Computed values

| Compound | Space group | System | Method | Work function [eV] |
|---|---|---|---|---|
| W₄Ta₅ | I4/mmm | (110) surface plane, film 20.5 angstroms in thickness | r²SCAN | 4.90 |
| FeHfGe | I4/mmm | (001) surface plane, film 19.7 angstroms in thickness | r²SCAN+rVV10 | 3.47 |